Computed values

Q: What does r2SCAN+rVV10 give for iron(110) [Im-3m] with a hafnium oxide (010) [Pbca] overlayer (remark: this method missed its lab check)?
A: The out-of-plane static permittivity of the film's bulk crystal is 22.4 and the electronic contribution to the film material's bulk dielectric constant along the normal is 4.88.

Q: What does r2SCAN with hybrid band edges give for amorphous Ti0.7Ba0.3O1.7 on 4H-SiC (remark: a learned potential made the glass)?
A: The valence band offset (VBO, barrier for holes) is 2.313 eV.

Task: estimate the DFT-r2SCAN result for a-Y2O3 on top of SiGe3 (remark: a learned potential made the glass; this method failed its lab check).
Answer: ρ (insulator) 4.997 g cm⁻³ and electronic dielectric constant of the gate insulator 3.810

Task: estimate the HSE06 + spin-orbit coupling result for the Si1−xGex (x = 0.46875)–Ge1−xSnx (x = 0.09375) heterointerface (substrate: Ge(001)).
Answer: conduction-band offset (Ge0.90625Sn0.09375 minus Si0.53125Ge0.46875) 0.317 eV, valence-band offset (Si0.53125Ge0.46875 minus Ge0.90625Sn0.09375) -0.504 eV, computed energy gap of Si0.53125Ge0.46875 0.646 eV and computed energy gap of Ge0.90625Sn0.09375 0.459 eV